We ran HSE06 ΔSCF on r2SCAN+rVV10 geometries on an N atom (bonded to 2 H and C, and to Zr of the surface; donating an H bond to O) of intact adsorbed BuNH2 on hydroxylated (-111) surface of monoclinic ZrO2 with 4.5 bridging OH groups per nm² (θ = 0.75 nm⁻²) (remark: its lab check passed, but had no case like this; a bond of the surface opens) and found that its binding energy E_b of the nitrogen 1s level with respect to the vacuum level of the surface without adsorbates (calibrated to one measured line) is 404.17 eV.
When a surface N atom (bonded to 2 Si, and to Ti of the adsorbate; 0.2 Å below the adsorbate-free surface's top heavy atom) beside intact adsorbed Ti(OiPr)4 on bare β-Si3N4(0001) (coverage 0.67 per nm²) is calculated with HSE06 ΔSCF on r2SCAN+rVV10 geometries (remark: its lab check passed, but had no case like this; the surface is metastable, as it has a lower form), the binding energy E_b of the nitrogen 1s level with respect to the vacuum level of the surface without adsorbates (calibrated to one measured line) is 402.54 eV and the N 1s binding energy shift relative to the substrate peak is -0.12 eV.
When a surface N atom (bonded to 3 Al, and to N of the adsorbate; 0.1 Å below the adsorbate-free surface's top heavy atom) beside intact adsorbed N2O on pristine AlN (10-10) facet (θ = 1.08 nm⁻²) is calculated with HSE06 ΔSCF on r2SCAN+rVV10 geometries (remark: its lab check passed, but had no case like this), the binding energy E_b of the nitrogen 1s level with respect to the vacuum level of the surface without adsorbates (calibrated to one measured line) is 402.63 eV and the N 1s binding energy shift relative to the substrate peak is 1.51 eV.
We ran PBEsol ΔSCF on r2SCAN+rVV10 geometries on an N atom (bonded to 2 C and Hf, and to In of the surface; one of 2 alike) of intact adsorbed Hf(NEtMe)4 on bare bixbyite In2O3(111) (coverage 0.56 per nm²) (remark: its lab check passed, but had no case like this) and found that its binding energy E_b of the nitrogen 1s level with respect to the vacuum level of the surface without adsorbates (calibrated to one measured line) is 403.65 eV.
When an added N atom (bonded to 2 H at 1.01 Å and 1 C at 1.43 Å; 0.6 Å into the amorphous SiO2 from the interface at the Si face (0001) of 4H-SiC) at a regular C-C bond with added NH (charge 0; 0.1 Å into the 4H-SiC from the interface at the Si face (0001) of 4H-SiC) in a stack of atomistic model 4 of SiO2 on the basal planes of 4H-SiC is calculated with PBEsol ΔSCF on HSE06 geometries (remark: atoms' shifts narrowly missed their lab check; one small model of the interface; a bond of the stack has broken; the named bond stays whole, and another breaks), the N 1s CEBE (zero at E_V of 4H-SiC, scale calibrated to one measured line) is 397.34 eV.
When an N atom (in F2N; bonded to 2 F, and to Pd of the surface) of reacted NF3 (split into F2N (on Pd) and F (on Pd)) on bare Pd(111) slab (θ = 0.95 nm⁻²) is calculated with r2SCAN ΔSCF on r2SCAN+rVV10 geometries (remark: its lab check passed, but had no case like this; other products may be lower), the N 1s BE (vs. E_F, one-point calibration to experiment) is 400.70 eV.
We ran HSE06 ΔSCF on an added N atom (bonded to 2 Ga at 1.87 to 1.88 Å, 1 Zn at 2.02 Å and 1 In at 2.17 Å; 6.3 Å into the amorphous InGa3Zn2O8 from the interface) at N on O's site with added H (charge 0; 4.9 Å into the amorphous InGa3Zn2O8 from the interface) in a stack of a-HfO2 on a-InGa3Zn2O8 (remark: atoms' shifts narrowly missed their lab check; one small model of the interface; includes a wider rearrangement of the stack) and found that its N 1s peak position (binding energy, amorphous InGa3Zn2O8 VBM at zero, calibrated to one experimental peak) is 394.53 eV.
We ran RPBE ΔSCF on r2SCAN+rVV10 geometries on an N atom (in C8H21N2Si; bonded to 2 C and Si; one of 2 alike) of reacted SiH2(NEt2)2 (split into C8H21N2Si (on O) and H (on Mo)) on Mo(110) with one threefold-site O atom per two top-layer Mo atoms (2×1 periodicity) (θ = 0.55 nm⁻²) (remark: its lab check passed, but had no case like this; other products may be lower) and found that its N 1s BE (vs. E_F, one-point calibration to experiment) is 398.18 eV.
We ran PBEsol ΔSCF on r2SCAN+rVV10 geometries on a surface N atom (bonded to 5 Ti, and to Si of the adsorbate; 0.2 Å above the adsorbate-free surface's top heavy atom) beside the adsorbed product of the step Si2H6 → SiH3* + SiH3* on pristine TiN (100) facet (θ = 0.86 nm⁻²) (remark: its lab check passed, but had no case like this; the product may have lower forms) and found that its N 1s BE (vs. E_F, one-point calibration to experiment) is 397.90 eV and its N 1s binding energy shift relative to the substrate peak is 0.47 eV.
We ran HSE06 ΔSCF on r2SCAN+rVV10 geometries on an N atom (in C6H18N3Zr; bonded to 2 C and Zr; one of 2 alike) of the adsorbed product of the step O-H* + Zr(NMe2)4 → O-Zr(NMe2)3* + HNMe2 on chlorinated α-Al2O3(0001) surface with 5.1 nm⁻² terminal Cl and 5.1 nm⁻² bridging OH (θ = 0.73 nm⁻²) (remark: its lab check passed, but had no case like this; the product may have lower forms) and found that its binding energy E_b of the nitrogen 1s level with respect to the vacuum level of the surface without adsorbates (calibrated to one measured line) is 404.94 eV.
When an N atom (bonded to 2 C and Si, and to Ga of the surface) of intact adsorbed SiH3(NiPr2) on pristine GaN (10-10) facet (θ = 1.01 nm⁻²) is calculated with r2SCAN ΔSCF on r2SCAN+rVV10 geometries (remark: its lab check passed, but had no case like this; at best metastable, as a reacted form is lower), the binding energy E_b of the nitrogen 1s level with respect to the vacuum level of the surface without adsorbates (calibrated to one measured line) is 404.56 eV, the N 1s binding energy shift relative to the substrate peak is 2.77 eV, the initial-state contribution to the substrate-referenced nitrogen 1s binding-energy shift is 2.01 eV and the N 1s XPS shift due to final-state effects, measured from the substrate's own peak is 0.76 eV.
We ran PBEsol ΔSCF on r2SCAN+rVV10 geometries on an N atom (bonded to 2 C and Hf; N-C 1.45 Å, N-Hf 2.01 Å; one of 2 alike) of intact adsorbed Hf(NEtMe)4 on amorphous InGaZnO4 with 6.9 OH per nm² (coverage 0.43 per nm²) (remark: its lab check passed, but had no case like this; one small patch, and a learned potential made the glass; the surface is metastable, as it has a lower form; at best metastable, as a reacted form is lower) and found that its binding energy E_b of the nitrogen 1s level with respect to the vacuum level of the surface without adsorbates (calibrated to one measured line) is 402.66 eV.
We ran r2SCAN ΔSCF on r2SCAN+rVV10 geometries on an N atom (in C6H14N; bonded to 2 C, and to Ti of the surface) of the adsorbed product of the step SiH3* → SiH2* + H* (earlier: SiH3(NiPr2) dissociates at its bond to NiPr2) on bare anatase TiO2(101) (coverage 0.86 per nm²) (remark: its lab check passed, but had no case like this; the product may have lower forms) and found that its binding energy E_b of the nitrogen 1s level with respect to the vacuum level of the surface without adsorbates (calibrated to one measured line) is 402.64 eV.
We ran r2SCAN ΔSCF on r2SCAN+rVV10 geometries on an N atom (in C4H12HfN2; bonded to 2 C and Hf, and to Hf of the surface) of the adsorbed product of the step O-H* + O-Hf(NMe2)3* → (O)2Hf(NMe2)2* + HNMe2 (earlier: Hf(NMe2)4 binds at O-H and loses NMe2 as HNMe2) on hydroxylated monoclinic HfO2(001), with 7.6 bridging OH per nm² (coverage 0.95 per nm²) (remark: its lab check passed, but had no case like this; the product may have lower forms) and found that its binding energy E_b of the nitrogen 1s level with respect to the vacuum level of the surface without adsorbates (calibrated to one measured line) is 403.01 eV.
We ran LAK ΔSCF on r2SCAN geometries on an N atom (bonded to 5 Ta at 2.03 to 2.17 Å; 3.2 Å from the defect's centre; 2.7 Å into the electrode from the electrode's outer plane) at interstitial O (3.3 Å into the electrode from the electrode's outer plane) in a stack of TaN(001)/amorphous SiO2/TaN(001) with an excess of 4.0 O atoms nm⁻² (remark: atoms' shifts narrowly missed their lab check; one small model of the interface; includes a wider rearrangement of the stack) and found that its N 1s core-electron binding energy (CEBE) from the Fermi level, with one-line calibration to experiment is 397.20 eV and its E_B(N 1s) − mean E_B(N 1s, defect-free electrode interior) is -0.79 eV.
We ran RPBE ΔSCF on r2SCAN+rVV10 geometries on an N atom (in C8H22N2Si; bonded to H, C and Si) of reacted SiH2(NHtBu)2 (turned into C8H23N2Si (with H from the slab, on Ru)) on Ru(0001) with one fcc-bound H atom per top-layer Ru atom (θ = 0.63 nm⁻²) (remark: its lab check passed, but had no case like this; other products may be lower) and found that its N 1s BE (vs. E_F, one-point calibration to experiment) is 398.50 eV.